wurtzite GaN (P63mc), interstitial W, spin-1/2 center with charge +3, near-Cs symmetry / DD-PBE0 on HSE06 geometries / net unpaired spin on all gallium atoms combined: 0.04 electrons / net unpaired spin on all nitrogen atoms combined: 0.14 electrons / net unpaired spin on all tungsten atoms combined: 0.83 electrons